## exchange reaction InH2F(g) + BH3(g) → InH3(g) + BH2F(g)
r2SCAN-D4//ωB97X-D3(BJ) results
remark: not checked against measurements
reaction enthalpy at 298 K: -69.5 kJ/mol

## homogeneous gas-phase protolytic reaction between WBr5 and HCl producing WBr4Cl and HBr
ωB97M-V//ωB97X-D3(BJ) results
remark: this method missed its lab check on transition metals' reaction enthalpies; strong spin-orbit coupling is left out
reaction enthalpy at 298 K: -1.4 kJ/mol
Gibbs energy of reaction at 100 °C and 1 bar: -2.5 kJ/mol
Gibbs energy of reaction at 200 °C and 1 bar: -3.0 kJ/mol
Gibbs energy of reaction at 300 °C and 1 bar: -3.5 kJ/mol
Gibbs energy of reaction at 400 °C and 1 bar: -4.0 kJ/mol

## homogeneous gas-phase protolytic reaction between Zr(NH2)2F2 and NH3 producing Zr(NH2)3F and HF
CCSD(T)//ωB97X-D3(BJ) results
remark: the same calculation in ωB97M-V missed its lab check on transition metals' reaction enthalpies
reaction enthalpy at 298 K: 110.4 kJ/mol

## the gas-phase ligand exchange TiH3F + BH3 → TiH4 + BH2F
PW6B95-D3(BJ)//ωB97X-D3(BJ) results
remark: not checked against measurements
reaction enthalpy at 298 K: 92.3 kJ/mol

## the gas-phase protolysis MgCp2 + HI → MgCpI + CpH
ωB97M-V//ωB97X-D3(BJ) results
reaction enthalpy at 298 K: -50.4 kJ/mol
Gibbs energy of reaction at 100 °C and 1 bar: -62.1 kJ/mol
Gibbs energy of reaction at 200 °C and 1 bar: -65.2 kJ/mol
Gibbs energy of reaction at 300 °C and 1 bar: -68.1 kJ/mol
Gibbs energy of reaction at 400 °C and 1 bar: -70.9 kJ/mol